First-principles data

Formula  Case  Method  Remark  Result
porous organosilicate glass (SiCOH) with a CH3:Si ratio of 2:3 (Si27C18O45H54 model)  reaction Si-CH3 + H2O → Si-OH + CH4 of one molecule with one Si-CH3 bond, one representative 1.84 Å Si–C bond, first shell of attacked Si: 3 O + 1 C, of leaving C: 3 H + 1 Si at 110°, 111° and 111° from the bond, values for the reacted structure  r2SCAN+rVV10  the glass is a bond-switching model  net charge on the attacked Si by Bader partitioning 3.26 e; net Bader charge on the reacting molecule's O -1.43 e
hydrogenated amorphous silicon carbonitride (SiCN:H) with 39% H (modelled as Si36N22C28H54)  reaction Si-C + HCl → Si-Cl + H-C of one molecule with one Si-C bond, at one 1.85 Å bond picked as typical, with the attacked Si bonded to 1 H, 1 N and 2 C, and the leaving C to 1 H and 3 Si at angles of 106°, 110° and 116° to the bond, at the transition state  r2SCAN+rVV10  the glass is a bond-switching model; the highest of 2 saddles  net charge on the attacked Si by Bader partitioning 2.79 e; leaving C Bader charge -1.69 e; net Bader charge on the reacting molecule's Cl -0.73 e; Bader charge on the transferred H atom 0.06 e
normal-density amorphous SiO2 generated by bond switching  reaction Si-O + NH3 → Si-NH2 + H-O of one molecule with one Si-O bond, in the product structure for one 1.63 Å bond of the attacked SiO4 unit, selected for low transition-state energy, the leaving O bridging 2 Si at an angle of 133°  r2SCAN+rVV10  the glass is a bond-switching model  net charge on the attacked Si by Bader partitioning 3.22 e; leaving O Bader charge -1.48 e; net Bader charge on the reacting molecule's N -1.64 e; Bader charge on the transferred H atom 0.67 e
a-SiC:H with 42 at.% H (modeled as Si40C44H60)  reaction Si-H + NH3 → Si-NH2 + H2 of one molecule with one Si-H bond, at one 1.49 Å bond picked as typical, with the attacked Si bonded to 1 H, 2 C and 1 Si, and the leaving H to 1 Si, before the molecule comes  r2SCAN+rVV10  the glass is a bond-switching model  net charge on the attacked Si by Bader partitioning 1.71 e; leaving H Bader charge -0.66 e
fluorosilicate glass (SiOF) with 7% F (modelled as Si36F8O68)  reaction Si-O + NH3 → Si-NH2 + H-O of one molecule with one Si-O bond, at one 1.63 Å bond picked for a low transition state and for a low product, with the attacked Si bonded to 4 O, and the leaving O to 2 Si at an angle of 123° to the bond, in the product  r2SCAN+rVV10  the glass is a bond-switching model  net charge on the attacked Si by Bader partitioning 3.23 e; leaving O Bader charge -1.50 e; net Bader charge on the reacting molecule's N -1.62 e; Bader charge on the transferred H atom 0.65 e